We ran r²SCAN+rVV10 with HSE06 band edges on Fm-3m SrF2(111) on F-43m GaAs(111)A, fit 3 and found that its ΔE<sub>v</sub> (SrF<sub>2</sub> relative to GaAs) is -6.20 eV and its ΔE<sub>c</sub> (SrF<sub>2</sub> relative to GaAs) is 1.57 eV.
When the Sb<sub>2</sub>Te<sub>3</sub>(0001)/HfS<sub>2</sub>(0001) interface is calculated with r²SCAN+rVV10 with HSE06 band edges, the ΔE<sub>v</sub> (Sb<sub>2</sub>Te<sub>3</sub> relative to HfS<sub>2</sub>) is 1.51 eV and the ΔE<sub>c</sub> (Sb<sub>2</sub>Te<sub>3</sub> relative to HfS<sub>2</sub>) is -0.122 eV.
We ran r²SCAN+rVV10 with HSE06 band edges on Pnma SrZrO3(001) on Cmc21 BaZnF4(010) and found that its ΔE<sub>v</sub> (SrZrO<sub>3</sub> relative to BaZnF<sub>4</sub>) is 1.84 eV and its ΔE<sub>c</sub> (SrZrO<sub>3</sub> relative to BaZnF<sub>4</sub>) is -0.0207 eV.
We ran r²SCAN+rVV10 with HSE06 band edges on the MgAl<sub>2</sub>O<sub>4</sub>(100)/Si(100) interface, lattice match 2 and found that its ΔE<sub>v</sub> (MgAl<sub>2</sub>O<sub>4</sub> relative to Si) is -4.32 eV and its ΔE<sub>c</sub> (MgAl<sub>2</sub>O<sub>4</sub> relative to Si) is 1.84 eV.
We ran r²SCAN+rVV10 with HSE06 band edges on the PbTe(100)/LuN(100) interface and found that its ΔE<sub>v</sub> (PbTe relative to LuN) is -0.288 eV and its ΔE<sub>c</sub> (PbTe relative to LuN) is -0.967 eV.
We ran r²SCAN+rVV10 with HSE06 band edges on Fm-3m Rb2PbCl6(110) on F-43m GaAs(110) and found that its ΔE<sub>v</sub> (Rb<sub>2</sub>PbCl<sub>6</sub> relative to GaAs) is -2.35 eV and its ΔE<sub>c</sub> (Rb<sub>2</sub>PbCl<sub>6</sub> relative to GaAs) is -1.38 eV.
When the SrBi<sub>2</sub>Ta<sub>2</sub>O<sub>9</sub>(100)/GaAs(100) interface is calculated with r²SCAN+rVV10 with HSE06 band edges, the ΔE<sub>v</sub> (SrBi<sub>2</sub>Ta<sub>2</sub>O<sub>9</sub> relative to GaAs) is -2.55 eV and the ΔE<sub>c</sub> (SrBi<sub>2</sub>Ta<sub>2</sub>O<sub>9</sub> relative to GaAs) is -0.119 eV.
When the BaO<sub>2</sub>(001)/FeS<sub>2</sub>(100) interface is calculated with r²SCAN+rVV10 with HSE06 band edges, the ΔE<sub>v</sub> (BaO<sub>2</sub> relative to FeS<sub>2</sub>) is 0.316 eV and the ΔE<sub>c</sub> (BaO<sub>2</sub> relative to FeS<sub>2</sub>) is 1.93 eV.
When the TlI(111)/Si<sub>3</sub>Ge(210) [diamond structure (310)] interface is calculated with r²SCAN+rVV10 with HSE06 band edges, the ΔE<sub>v</sub> (TlI relative to Si<sub>3</sub>Ge) is -1.35 eV and the ΔE<sub>c</sub> (TlI relative to Si<sub>3</sub>Ge) is 0.0729 eV.
We ran r²SCAN+rVV10 with HSE06 band edges on Pm-3m Sr3BiN(110) on F-43m ZnS(110) and found that its ΔE<sub>v</sub> (Sr<sub>3</sub>BiN relative to ZnS) is 2.54 eV and its ΔE<sub>c</sub> (Sr<sub>3</sub>BiN relative to ZnS) is -0.139 eV.
When P63/mmc MoTe2(0001) on Pm-3m CsPbBr3(100) is calculated with r²SCAN+rVV10 with HSE06 band edges, the ΔE<sub>v</sub> (MoTe<sub>2</sub> relative to CsPbBr<sub>3</sub>) is -0.229 eV and the ΔE<sub>c</sub> (MoTe<sub>2</sub> relative to CsPbBr<sub>3</sub>) is -0.0422 eV.
When Fm-3m MgSe(100) on Fm-3m Li2Te(110), fit 3 is calculated with r²SCAN+rVV10 with HSE06 band edges, the ΔE<sub>v</sub> (MgSe relative to Li<sub>2</sub>Te) is 0.0374 eV and the ΔE<sub>c</sub> (MgSe relative to Li<sub>2</sub>Te) is -0.345 eV.
When P63/mmc K3Sb(0001) on F-43m InP(110) is calculated with r²SCAN+rVV10 with HSE06 band edges, the ΔE<sub>v</sub> (K<sub>3</sub>Sb relative to InP) is 1.09 eV and the ΔE<sub>c</sub> (K<sub>3</sub>Sb relative to InP) is 0.577 eV.
We ran r²SCAN+rVV10 with HSE06 band edges on P2/c ZnWO4(010) on P3221 SiO2(01-11) and found that its ΔE<sub>v</sub> (ZnWO<sub>4</sub> relative to SiO<sub>2</sub>) is 0.357 eV and its ΔE<sub>c</sub> (ZnWO<sub>4</sub> relative to SiO<sub>2</sub>) is -3.16 eV.
When the NaBr(100)/cubic GeTe(100) interface is calculated with r²SCAN+rVV10 with HSE06 band edges, the ΔE<sub>v</sub> (NaBr relative to GeTe) is -2.95 eV and the ΔE<sub>c</sub> (NaBr relative to GeTe) is 2.10 eV.
When the BaZnO<sub>2</sub>(01-12)/InP(110) interface is calculated with r²SCAN+rVV10 with HSE06 band edges, the ΔE<sub>v</sub> (BaZnO<sub>2</sub> relative to InP) is -1.21 eV and the ΔE<sub>c</sub> (BaZnO<sub>2</sub> relative to InP) is 1.38 eV.